Simulation summary

hybrid DFT (HSE06) run on monoclinic Sr2SiSe4 (P2_1) finished: calculated energy band gap = 3.34 eV
rev-vdW-DF2, at 0 K, by one route run on monoclinic Sn4Ti3Ge2F24 (C2) finished: spontaneous polarization = 40.6 μC/cm²
r2SCAN with independent particles and r2SCAN's gap run on rhombohedral Cd3Sr2O5 (R3m) finished: IPA optical dielectric constant = 4.63, polarization anisotropy of the absorption onset = 0.21 eV
DFT (r2SCAN) run on tetragonal InAsO4 (I-4) finished: ρ_calc = 3.73 g cm⁻³, cohesive energy = 4.23 eV/atom
DFT (r2SCAN) run on rhombohedral BaCN2 (R-3m) finished: volume per atom = 20.5 Å³ per atom
phonons alone in PBEsol, at 300 K run on cubic InAuLi2 (F-43m) finished: electron MFP at room temperature = 11.3 nm
linear response in PBEsol run on hexagonal Hg5Li (P-62m) finished: λ = 1.05
DFT (r2SCAN) run on Pd3Ag5Cd8 (Pmm2) finished: solar absorptance α_s (flat surface) = 18 %, localized surface plasmon resonance quality factor −ε_1/ε_2 at 633 nm = 3.24, 633 nm reflectivity = 86 %, daylight transmittance at a film thickness of 10 nm = 54 %, reflectance contrast between polarisations at 633 nm = 18 points, middle principal plasma frequency normalised by the highest = 0.91